Computed values

With r²SCAN-D4//ωB97X-D3(BJ), we obtain for the gas-phase dissociative electron attachment e⁻ + IrCp(CNMe) → Ir(CNMe)⁻ + Cp (CNMe: methyl isocyanide) (remark: not checked against measurements; a ground state's spin is unsure) a 0 K thermochemical threshold energy of 2.19 eV.